Computed values

| compound | space group | case | functional | remark | result |
|---|---|---|---|---|---|
| cubic rhodium aluminide (RhAl) | Pm-3m | Si solute, rich limits set by the pure elements or spontaneous vacancies, ignoring other compounds | DFT (r2SCAN) | this method missed its lab check | equilibrium activation energy Q for diffusion via Al vacancies in the Rh-rich limit, measured from its lowest-energy site 1.99 eV; activation energy for Al-vacancy-mediated diffusion at equilibrium under Al-rich conditions, referenced to the most stable site 3.78 eV |
| cubic OsAl | Pm-3m | Hf solute, rich limits set by the pure elements or spontaneous vacancies, ignoring other compounds | optB86b-vdW on r2SCAN geometries | the same calculation in r2SCAN missed its lab check | equilibrium activation energy Q for diffusion via Al vacancies in the Os-rich limit, measured from its lowest-energy site 6.18 eV; activation energy for Al-vacancy-mediated diffusion at equilibrium under Al-rich conditions, referenced to the most stable site 7.15 eV |
| cubic platinum dialuminide (PtAl2) | Fm-3m | Nb solute, rich limits set by the pure elements or spontaneous vacancies, ignoring other compounds | DFT (r2SCAN) | this method missed its lab check | equilibrium activation energy Q for diffusion via Al vacancies in the Pt-rich limit, measured from its lowest-energy site 2.13 eV; activation energy for Al-vacancy-mediated diffusion at equilibrium under Al-rich conditions, referenced to the most stable site 3.58 eV |